Simulation summary

At the r2SCAN+rVV10 level, ferroelectric orthorhombic (Pca2_1) Hf₀.₅Zr₀.₅O₂(111) sandwiched between short-circuited Pt(111) electrodes (6 cation planes thick, ordered alloy, fcc Pt strained to fit the film, abrupt single-domain model, polarization counted from cubic fluorite, with 1 O added for each outermost cation at its top interface) (remark: not checked against measurements; an electrode reconstructed; an energy is sensitive to the k-mesh) shows an energy asymmetry between the polar states, E(Pup) − E(P_down) of -0.34 J m⁻².

At the HSE06-D3(BJ)//r2SCAN+rVV10 level, the reaction O-W(NtBu)2(NMe2)* + H2 → O-WH(NtBu)2* + HNMe2 (co-reactant's ligand exchange; following O-H* + W(NtBu)2(NMe2)2 → O-W(NtBu)2(NMe2)* + HNMe2; the grafted W is bonded to one O of the surface) on OH-terminated α-cristobalite SiO₂(101) with 4.9 OH nm⁻² as single silanols (in-plane supercell area of 1.63 nm²) (remark: r2SCAN+rVV10 missed its lab check on barriers) shows an activation energy from the adsorbed state of 1.39 eV, a saddle-point energy relative to the reactant asymptote of 1.28 eV and a reverse activation barrier Ea,r with respect to the adsorbed products of 1.67 eV.

At the PW6B95-D3(BJ)//ωB97X-D3(BJ) level, the vapor-phase conversion of [Co(tmeda)Cl₂] and SiH₂Cl₂ into [CoH(tmeda)Cl] and SiHCl₃ via exchange of ligands (tmeda: tetramethylethylenediamine) (remark: not checked against measurements) shows an enthalpy change of the reaction at 298 K of 91.2 kJ/mol.

According to optB88-vdW//rev-vdW-DF2, CH₃CH₂I(ad) → CH₂CH₂I(ad) + H(ad) on Cp/Mo(110) (Cp precoverage 2.3 × 10¹⁴ cm⁻²) (in-plane cell area 1.75 nm²) (remark: not checked against measurements; an adsorbed state may be short-lived) has a reaction energy at infinite separation of the adsorbed species of 0.13 eV.

At the r2SCAN+rVV10 level, a C atom (bonded to 3 H and O) of intact adsorbed MeOH on amorphous HfO2 with 6.7 F per nm² (coverage 0.84 per nm²) (remark: one small patch, and a learned potential made the glass; the surface is metastable, as it has a lower form; a bond of the surface opens) shows a C-H bond distance of 1.09 Å, a C-O bond distance of 1.44 Å and a perpendicular height above the outermost heavy atom of the adsorbate-free substrate of 0.5 Å.

At the DFT-r2SCAN level, the Mo_Ru-C_i pair in Ru [#194] (periodic simulation cell of 96 sites) shows a Mo–C separation in the most stable configuration found of 2.06 Å.

At the RPBE//r2SCAN+rVV10 level, the reaction InCl3(py)* + pyridine(g) → InCl3(py)2* (py = pyridine) at a top In atom (originally bonded to 5 O) on bare bixbyite-type In₂O₃(111) (surface area of 1.78 nm² per cell) (remark: not checked against measurements; a state may be metastable) shows a ligand-uptake reaction energy of -0.29 eV.

According to RPBE-D3//r2SCAN+rVV10, NH₂/Ge(100)-(2×1) with SH and H on opposite ends of each dimer and every SH on the same side of the row (intact molecule, surface coverage 0.78 nm^-2) (remark: not checked against measurements; at best metastable, as a reacted form is lower in r2SCAN+rVV10; a bond of the surface opens) has an adsorption energy E_ads (negative = exothermic) of -1.54 eV.

According to TASK, an O vacancy near the interface of amorphous HfO2 on amorphous SiO2 (1.5 Å into the amorphous SiO2 from interface 1) (remark: one site in one model; the carrier is trapped on other atoms nearby; the same calculation in HSE06 missed its lab check) has a (0/-1) charge transition level above the a-HfO₂ VBM of 4.94 eV and a (-1/-2) charge transition level above the a-HfO₂ VBM of 5.11 eV.

At the PBEsol on r2SCAN geometries level, Ag on W's site in amorphous W39Si23N38 (mean over sites) (remark: not checked against measurements; a learned potential made the glass; sites were chosen for an easy hop of the host's atom) shows a barrier to jump into a neighbouring W vacancy of 1.14 eV.

According to r2SCAN+rVV10, an anatase TiO₂ supercell of 12 formula units with 4 Zn and 8 Sb substituting for Ti (lowest-energy configuration found, relaxed to zero stress, space group Cm) (remark: not checked against measurements) has a theoretical Eg of 1.26 eV.

At the transition-state theory on PBEsol level, a single Na adatom on bare GaN(10-10) (remark: the same calculation in r2SCAN+rVV10 missed its lab check on barriers; the prefactor is assumed, and may be tenfold off; only a scale, as the barrier is under 3 kT) shows a hop frequency per pathway in the easiest direction at 250 °C of 1.2e+12 s⁻¹ and a hop frequency per pathway in the easiest direction at 400 °C of 2.5e+12 s⁻¹.

At the HSE06 on r2SCAN geometries level, an O atom (bonded to 3 In and 1 Ga; to 2 In and 1 Ga without the defect; 2.67 Å from the defect) at an O vacancy with one H 3.9 Å away (charge -1; as H on metal; the missing O was bonded to 1 In and 2 Ga; the metals nearest to the vacant site are In at 1.4 Å, Ga at 1.7 Å, Zn at 2.2 Å, Ga at 2.8 Å and Zn at 3.6 Å) in amorphous phase of In-Ga-Zn-O with 1:2:1 cation stoichiometry (remark: such values missed their lab check; a learned potential made the glass; metals trap two of the electrons, and in HSE06 such forms are almost never as stable as charge +1; the sign means little, as η is near 1) shows a ¹⁷O quadrupole coupling constant (C_Q) of 2.26 MHz.

At the RPBE on rescaled r2SCAN geometries level, an extra Cl atom in amorphous TiN (mean over cells, without zero-point energy) (remark: not checked against measurements; the glass itself settled at a site, which makes this unsure; a most stable site has a host atom moved to another place, and a lower one may have been missed; a site's energy may be too low, if the glass itself settled; a learned potential made the glass) shows an absorption energy per atom at the most stable site relative to Cl₂ gas of -1.23 eV.

According to one-shot HSE06 on r2SCAN+rVV10 orbitals and geometries, a free-standing (101) film of 2 cation layers cut from rutile (P42/mnm) SnO2 (bare) (remark: not checked against measurements; the k-mesh can miss a band edge) has a two-surface average ionization energy (IE) of 8.49 eV, a mean of the top- and bottom-surface EAs of 6.02 eV and a theoretical Eg (counting any surface states) of 2.47 eV.

According to r2SCAN ΔSCF on HSE06 geometries, an O atom (bonded to 3 Al at 1.79 to 1.80 Å; 2.0 Å from the defect's centre; 3.0 Å into the amorphous Al2O3 from the interface at the Si face (0001) of 4H-SiC) at interstitial H (charge -1; 2.9 Å into the amorphous Al2O3 from the interface at the Si face (0001) of 4H-SiC) in a stack of Al₂O₃/4H-SiC(0001) (remark: atoms' shifts narrowly missed their lab check; one small model of the interface; includes a wider rearrangement of the stack) has an O 1s XPS peak shift toward higher binding energy from the average position inside the amorphous Al₂O₃ before the defect is introduced of -2.36 eV.

At the r2SCAN+rVV10 with HSE06 band edges level, argon at an interstitial site in wurtzite CdS (Δμi = 0 for all elements, relative to the elemental phases) (remark: a lower state may be missing; not checked against measurements) shows a midgap formation energy of 2.09 eV and a favoured charge state with the Fermi energy at the middle of the band gap of 0.00 e.

At the ωB97X-D3(BJ) level, the gas-phase insertion Pt(CH3)3Cp + SiHCl → Pt(SiHClCH3)(CH3)2Cp shows a r(Pt···C) in the product (cleaved bond) of 3.44 Å, a Pt–C Mayer bond order in the product (broken bond) of 0.00, a product Pt-Si bond length (bond formed by the reaction) of 2.27 Å, a Mayer bond order of the new Pt-Si bond in the product of 0.91, a product Si-C bond length (bond formed by the reaction) of 1.86 Å and a Mayer bond order of the new Si-C bond in the product of 1.13.

At the RPBE on r2SCAN geometries level, a single interstitial B atom in a-Ru₈₀P₂₀ (optimized from starting points in the largest free-volume pockets, avg. over sites) (remark: the same calculation in r2SCAN missed its lab check; a learned potential made the glass; some hops end in hardly any well; single hops understate the barrier to diffusion) shows a minimum migration energy for one hop of 0.92 eV.

At the HSE06 on r2SCAN geometries level, a single interstitial Ru atom in a-La₂Hf₂O₇ (εF = Eg/2, referenced to the VBM) (remark: not checked against measurements; a learned potential made the glass) shows a q of the most stable charge state of 2 e.

At the HSE06 on r2SCAN geometries level, an extra Ca atom in amorphous Al3O3N (mean over cells' lowest sites) (remark: not checked against measurements; a learned potential made the glass; a charge between them is left out, as it didn't stay on the guest) shows a (0/2+) CTL above the VBM of 3.45 eV.

At the DFT-r2SCAN level, CSi [#186] (wurtzite phase, under pure shear stress on the (101̄0) plane in the [1̄21̄0] direction) shows a Si-C bond length (most elongated bond of this type) under a shear strain of 17.5% of 1.951 Å, a Si-C bond length (most elongated bond of this type) under a shear strain of 21% of 1.966 Å, a Si-C bond length (most elongated bond of this type) under a shear strain of 24.5% of 1.978 Å, a Si-C bond length (most elongated bond of this type) under a shear strain of 28% of 1.988 Å, a Si-C bond length (most elongated bond of this type) under a shear strain of 31.5% of 1.994 Å and a Si-C bond length (most elongated bond of this type) under a shear strain of 35% of 1.995 Å.

According to HISS, V_O near the interfaces of a HfO₂/SiO₂ bilayer on Si(110) (0.5 Å into the amorphous SiO2 from interface 1, the upper (110) face of Si against SiO2, total charge +1, reaction: among the atoms of Si-H-Si, a step that breaks Si-H and forms Si-Si and O-H) (remark: one path at one site in one model; a more direct path may be much lower; more than one step, with one saddle converged; not checked against measurements) has an energy barrier from the initial state to the transition state of 1.64 eV.

At the LAK ΔSCF on r2SCAN geometries level, an O atom (of a hydroxyl; neighbours Ga at 1.83 Å (which has 4 O), Zn at 1.97 Å (5 O); H at 1.002 Å; 1.0 Å from the defect) at interstitial H (charge -1; as a hydroxyl; nearest metals Ga at 2.4 Å, Zn at 2.4 Å, In at 2.5 Å, In at 2.8 Å and Ga at 3.3 Å) in amorphous InGaZnO₄ quenched at 3 K/ps (remark: a learned potential made the glass; it may ionize in a larger cell; metals trap two of the electrons, and in HSE06 such forms are almost never as stable as charge +1; includes a lasting rearrangement of the glass; without the cell's charged background, about 0.2 eV higher per unit of positive charge) shows an O 1s core-level shift (CLS) from the mean O binding energy in the pristine film of 1.47 eV.

According to PBE0-D3(BJ)/SMD//B3LYP-D4, aqueous Si–N bond cleavage in Si(OH)₂F-NHSiH₃ (Si3N4 cluster model) by H2O with the assistance of H₃PO₄ (plus 3 explicit H2O, etchant conc. 1 M, proceeding associatively) (remark: this method missed its lab check) has a relative Gibbs energy of the pre-reactive complex (25 °C, separated reactants as zero) of 6.3 kJ/mol.

According to rev-vdW-DF2, an ordered monolayer of the sulfonic acid C4H10O3S (R-SO3H → RSO3* + ½ H2, R = butyl) on bare Ag(111) (3.47 molecules per nm², 1 per cell) (remark: this kind of calculation missed its lab check; such changes were mostly too negative) has a ΔΦ of -0.74 eV.

At the LAK on r2SCAN geometries level, an O atom (of a hydroxyl; neighbours Zn at 2.07 Å (which has 5 O), In at 2.25 Å (6 O), In at 2.31 Å (6 O); H at 0.969 Å; 0.97 Å from the defect) at interstitial H (charge -1; as a hydroxyl; nearest metals Zn at 2.4 Å, In at 2.5 Å, Zn at 2.7 Å, In at 2.8 Å and In at 3.0 Å) in amorphous phase of In-Ga-Zn-O with 4:1:1 cation stoichiometry (remark: such values missed their lab check; a learned potential made the glass; it may ionize in a larger cell; metals trap two of the electrons, and in HSE06 such forms are almost never as stable as charge +1) shows a ¹⁷O quadrupole coupling constant (C_Q) of -6.89 MHz and a quadrupole asymmetry parameter η of 0.22.

According to DFT-HSE06, Ga on Hf's site next to Ga on Hf's site in HfZrO4 [Pc] (polar orthorhombic phase, Hf and Zr in alternate (001) planes, charge -1, spin 1/2, about C1 symmetry, nucleus: O with 1 Ga at 1.90 Å, 1 Zr at 2.16 Å and 1 Hf at 2.23 Å, 2.88 Å from the atom with the most spin) (remark: this charge is never the stable one) has a principal component of A(¹⁷O) with the smallest absolute value of -0.21 MHz, a principal component of A(¹⁷O) with the second-largest magnitude of -0.39 MHz, a ¹⁷O HFC principal value Aii (greatest in magnitude) of -15.1 MHz and a core-polarization contribution to the ¹⁷O isotropic hyperfine coupling constant of 3.97 MHz.

According to rev-vdW-DF2, a single Ge adatom on monolayer h-BN (remark: not checked against measurements) has an adatom binding energy relative to the free atom (negative = bound) of -0.641 eV.

According to G₀W₀@r2SCAN + r2SCAN relaxation energies, W on Si's site in Si2CN4 [Aea2] (remark: spin-orbit coupling matters here, and is left out; less sure for a partly filled d or f shell; the host's gap may be too narrow; not converged with the cell's size; not checked against measurements) has a (+/2+) CTL above the VBM of 1.81 eV.

At the DD-RSH-CAM level, antimony at the magnesium position in CdMg₃Te₄ [#215] (alloy with an ordered atomic arrangement) (remark: spin-orbit coupling matters here, and is left out; a charge may not be stable) shows a (2+/3+) CTL above the VBM of 0.08 eV, a (2+/3+) CTL below the CBM of 3.27 eV, a (2-/-) CTL above the VBM of 3.31 eV and a (2-/-) CTL below the CBM of 0.05 eV.

According to HSE06-D3(BJ)//r2SCAN+rVV10, the reaction Sc(CO)* + CO(g) → Sc(CO)2* at a top Sc atom (originally bonded to 6 F) on ScF3(100) at its sixfold site (1.62 nm² cell) (remark: not checked against measurements; a state may be metastable) has a ligand-uptake reaction energy of 0.69 eV.